First-principles data

r2SCAN+rVV10 gives ordered LaTe0.8S0.2 [#139] a La 5d PDOS per atom integrated over occupied states of 2.2, a La 4f PDOS per atom integrated over occupied states of 0.2, an occupied La 4f band center relative to the Fermi level of -2.06 eV, a Te 5s PDOS per atom integrated over occupied states of 1.6, an occupied Te 5s band center relative to the Fermi level of -12.19 eV and a Te 5p PDOS per atom integrated over occupied states of 4.3.
r2SCAN+rVV10 predicts that C13H13BrN2O5 [#4] has a N 2p PDOS per atom integrated over occupied states of 2.9, a centroid of the occupied N 2p PDOS (E_VBM = 0) of -6.86 eV, a Br 4p PDOS per atom integrated over occupied states of 5.0 and a centroid of the occupied Br 4p PDOS (E_VBM = 0) of -2.92 eV.
r2SCAN+rVV10 gives KTl2OsCl8 [P2/m] a K 3p PDOS per atom integrated over occupied states of 6.0, a centroid of the occupied K 3p PDOS (E_VBM = 0) of -12.69 eV, a Tl 6s PDOS per atom integrated over occupied states of 1.9, a centroid of the occupied Tl 6s PDOS (E_VBM = 0) of -3.54 eV, a Tl 6p PDOS per atom integrated over occupied states of 0.9 and an Os 5d PDOS per atom integrated over occupied states of 5.9.
DFT-r2SCAN gives Ga2CuPdBa [#129] a Ba 5p PDOS per atom integrated over occupied states of 5.9, an occupied Ba 5p band center relative to the Fermi level of -13.47 eV, a Pd 4d PDOS per atom integrated over occupied states of 9.3, an occupied Pd 4d band center relative to the Fermi level of -3.36 eV, a Cu 3d PDOS per atom integrated over occupied states of 9.7 and an occupied Cu 3d band center relative to the Fermi level of -3.07 eV.
DFT-r2SCAN predicts that CaMg2Pt2 [P4/mbm] has a Pt 5d PDOS per atom integrated over occupied states of 9.4 and an occupied Pt 5d band center relative to the Fermi level of -3.29 eV.
DFT-r2SCAN predicts that Ca3Pd [Cmcm] has a Pd 4d PDOS per atom integrated over occupied states of 9.7 and an occupied Pd 4d band center relative to the Fermi level of -3.04 eV.
DFT-r2SCAN predicts that ilmenite-type TiZnO3 [#148] has a Zn 3d PDOS per atom integrated over occupied states of 9.9, a centroid of the occupied Zn 3d PDOS (E_VBM = 0) of -4.16 eV, a Ti 3d PDOS per atom integrated over occupied states of 2.0, a centroid of the occupied Ti 3d PDOS (E_VBM = 0) of -3.00 eV, an O 2p PDOS per atom integrated over occupied states of 5.0 and a centroid of the occupied O 2p PDOS (E_VBM = 0) of -2.43 eV.
DFT-r2SCAN predicts that InGa2 [I4/mmm] has a Ga 4p PDOS per atom integrated over occupied states of 1.8 and an occupied Ga 4p band center relative to the Fermi level of -4.10 eV.
r2SCAN+rVV10 gives CuRhBa2N [#123] a N 2p PDOS per atom integrated over occupied states of 4.2 and an occupied N 2p band center relative to the Fermi level of -4.00 eV.
DFT-r2SCAN gives GaNi4Ti3 [#123] a Ti 3d PDOS per atom integrated over occupied states of 2.9, an occupied Ti 3d band center relative to the Fermi level of -2.50 eV, a Ni 3d PDOS per atom integrated over occupied states of 8.8, an occupied Ni 3d band center relative to the Fermi level of -2.49 eV, a Ga 4s PDOS per atom integrated over occupied states of 1.3 and an occupied Ga 4s band center relative to the Fermi level of -7.59 eV.
r2SCAN+U gives VNbMg2O6 [#146] a Nb 4d PDOS per atom integrated over occupied states of 2.5, a centroid of the occupied Nb 4d PDOS (E_VBM = 0) of -5.70 eV, a V 3d PDOS per atom integrated over occupied states of 3.1, a centroid of the occupied V 3d PDOS (E_VBM = 0) of -2.32 eV, an O 2p PDOS per atom integrated over occupied states of 5.1 and a centroid of the occupied O 2p PDOS (E_VBM = 0) of -4.12 eV.
r2SCAN+U gives FeLa2SbO7 [#74] a La 5d PDOS per atom integrated over occupied states of 1.1, a centroid of the occupied La 5d PDOS (E_VBM = 0) of -3.04 eV, a La 4f PDOS per atom integrated over occupied states of 0.2, a centroid of the occupied La 4f PDOS (E_VBM = 0) of -2.14 eV, a Fe 3d PDOS per atom integrated over occupied states of 5.6 and a centroid of the occupied Fe 3d PDOS (E_VBM = 0) of -5.66 eV.
r2SCAN+rVV10 predicts that C17H12Cl5N4Re [P-1] has a H 1s PDOS per atom integrated over occupied states of 0.7, a centroid of the occupied H 1s PDOS (E_VBM = 0) of -6.45 eV, a Cl 3p PDOS per atom integrated over occupied states of 5.3 and a centroid of the occupied Cl 3p PDOS (E_VBM = 0) of -2.97 eV.
DFT-r2SCAN predicts that Pd6ZrTe [#123] has a Zr 4d PDOS per atom integrated over occupied states of 2.7, an occupied Zr 4d band center relative to the Fermi level of -3.24 eV, a Pd 4d PDOS per atom integrated over occupied states of 9.3, an occupied Pd 4d band center relative to the Fermi level of -2.93 eV, a Te 5s PDOS per atom integrated over occupied states of 1.8 and an occupied Te 5s band center relative to the Fermi level of -12.27 eV.
DFT-r2SCAN gives LaCu3Au2 [P6/mmm] a La 5d PDOS per atom integrated over occupied states of 2.3, an occupied La 5d band center relative to the Fermi level of -3.11 eV, a La 4f PDOS per atom integrated over occupied states of 0.2, an occupied La 4f band center relative to the Fermi level of -2.89 eV, a Cu 3d PDOS per atom integrated over occupied states of 9.8 and an occupied Cu 3d band center relative to the Fermi level of -2.80 eV.
DFT-r2SCAN gives Al2Cu4ZrSc [#123] an Al 3p PDOS per atom integrated over occupied states of 2.8 and an occupied Al 3p band center relative to the Fermi level of -3.16 eV.
DFT-r2SCAN gives SrBiBF10 [#14] a Bi 6s PDOS per atom integrated over occupied states of 0.9, a centroid of the occupied Bi 6s PDOS (E_VBM = 0) of -7.82 eV, a Bi 6p PDOS per atom integrated over occupied states of 0.8, a centroid of the occupied Bi 6p PDOS (E_VBM = 0) of -3.38 eV, a B 2p PDOS per atom integrated over occupied states of 0.8 and a centroid of the occupied B 2p PDOS (E_VBM = 0) of -4.13 eV.
r2SCAN+rVV10 gives C20H20Cu5N6O14 [#2] a Cu 3d PDOS per atom integrated over occupied states of 9.2, a centroid of the occupied Cu 3d PDOS (E_VBM = 0) of -2.22 eV, a C 2p PDOS per atom integrated over occupied states of 2.6, a centroid of the occupied C 2p PDOS (E_VBM = 0) of -5.46 eV, an O 2p PDOS per atom integrated over occupied states of 4.9 and a centroid of the occupied O 2p PDOS (E_VBM = 0) of -4.21 eV.
r2SCAN+rVV10 predicts that C6H10Ba2O12S2 [#11] has an O 2p PDOS per atom integrated over occupied states of 5.0, a centroid of the occupied O 2p PDOS (E_VBM = 0) of -3.96 eV, a S 3p PDOS per atom integrated over occupied states of 1.4 and a centroid of the occupied S 3p PDOS (E_VBM = 0) of -7.34 eV.
DFT-r2SCAN gives Cu2LaAs2O4Te2 [#12] a Te 5s PDOS per atom integrated over occupied states of 1.8, an occupied Te 5s band center relative to the Fermi level of -11.44 eV, a Te 5p PDOS per atom integrated over occupied states of 4.5 and an occupied Te 5p band center relative to the Fermi level of -2.89 eV.
DFT-r2SCAN predicts that RhMoNbTi [#99] has a Rh 4d PDOS per atom integrated over occupied states of 8.3 and an occupied Rh 4d band center relative to the Fermi level of -3.28 eV.
DFT-r2SCAN predicts that GdPdPtIn [P63mc] has a Gd 5d PDOS per atom integrated over occupied states of 2.0, an occupied Gd 5d band center relative to the Fermi level of -2.75 eV, a Gd 4f PDOS per atom integrated over occupied states of 7.1, an occupied Gd 4f band center relative to the Fermi level of -5.30 eV, a Pd 4d PDOS per atom integrated over occupied states of 9.3 and an occupied Pd 4d band center relative to the Fermi level of -3.12 eV.
DFT-r2SCAN gives FeNi4Pt7 [P-1] a Fe 3d PDOS per atom integrated over occupied states of 6.4, an occupied Fe 3d band center relative to the Fermi level of -3.84 eV, a Ni 3d PDOS per atom integrated over occupied states of 8.7, an occupied Ni 3d band center relative to the Fermi level of -2.07 eV, a Pt 5d PDOS per atom integrated over occupied states of 9.0 and an occupied Pt 5d band center relative to the Fermi level of -3.71 eV.
DFT-r2SCAN predicts that Al2Au4Mn [#139] has a Mn 3d PDOS per atom integrated over occupied states of 5.5, an occupied Mn 3d band center relative to the Fermi level of -3.40 eV, an Au 5d PDOS per atom integrated over occupied states of 9.7, an occupied Au 5d band center relative to the Fermi level of -5.20 eV, an Al 3p PDOS per atom integrated over occupied states of 2.5 and an occupied Al 3p band center relative to the Fermi level of -4.41 eV.
DFT-r2SCAN gives CuCaBaGe2Si [#69] a Ba 5p PDOS per atom integrated over occupied states of 6.0, an occupied Ba 5p band center relative to the Fermi level of -13.40 eV, a Cu 3d PDOS per atom integrated over occupied states of 9.8, an occupied Cu 3d band center relative to the Fermi level of -3.30 eV, a Ge 4s PDOS per atom integrated over occupied states of 1.5 and an occupied Ge 4s band center relative to the Fermi level of -8.57 eV.
DFT-r2SCAN gives La2RuB10 [Pbam] a B 2p PDOS per atom integrated over occupied states of 2.4 and an occupied B 2p band center relative to the Fermi level of -4.60 eV.
DFT-r2SCAN gives Rb3KMo2O8 [P-3m1] a Rb 4p PDOS per atom integrated over occupied states of 6.0, a centroid of the occupied Rb 4p PDOS (E_VBM = 0) of -8.43 eV, a K 3p PDOS per atom integrated over occupied states of 6.0, a centroid of the occupied K 3p PDOS (E_VBM = 0) of -10.44 eV, a Mo 4d PDOS per atom integrated over occupied states of 3.5 and a centroid of the occupied Mo 4d PDOS (E_VBM = 0) of -2.91 eV.
DFT-r2SCAN gives Cs3SrCu2S7C7N7 [#121] a N 2p PDOS per atom integrated over occupied states of 3.7, a centroid of the occupied N 2p PDOS (E_VBM = 0) of -4.12 eV, a S 3p PDOS per atom integrated over occupied states of 4.4 and a centroid of the occupied S 3p PDOS (E_VBM = 0) of -3.44 eV.
r2SCAN+rVV10 gives C13H9BrN4 [Cc] a C 2p PDOS per atom integrated over occupied states of 2.8, a centroid of the occupied C 2p PDOS (E_VBM = 0) of -4.79 eV, a H 1s PDOS per atom integrated over occupied states of 0.7, a centroid of the occupied H 1s PDOS (E_VBM = 0) of -5.78 eV, a N 2p PDOS per atom integrated over occupied states of 3.2 and a centroid of the occupied N 2p PDOS (E_VBM = 0) of -4.79 eV.
r2SCAN+U gives Cu2BiLa3O8 [#99] a La 5d PDOS per atom integrated over occupied states of 1.2, a centroid of the occupied La 5d PDOS (E_VBM = 0) of -2.39 eV, a La 4f PDOS per atom integrated over occupied states of 0.2, a centroid of the occupied La 4f PDOS (E_VBM = 0) of -1.33 eV, a Bi 6s PDOS per atom integrated over occupied states of 1.8 and a centroid of the occupied Bi 6s PDOS (E_VBM = 0) of -8.03 eV.
DFT-r2SCAN predicts that Ba2SrAlGe2 [Ibam] has a Ge 4p PDOS per atom integrated over occupied states of 3.8 and an occupied Ge 4p band center relative to the Fermi level of -1.93 eV.
r2SCAN+rVV10 gives C7H3F3O2 [#14] a C 2p PDOS per atom integrated over occupied states of 2.5, a centroid of the occupied C 2p PDOS (E_VBM = 0) of -5.04 eV, a H 1s PDOS per atom integrated over occupied states of 0.6, a centroid of the occupied H 1s PDOS (E_VBM = 0) of -6.04 eV, an O 2p PDOS per atom integrated over occupied states of 4.7 and a centroid of the occupied O 2p PDOS (E_VBM = 0) of -3.90 eV.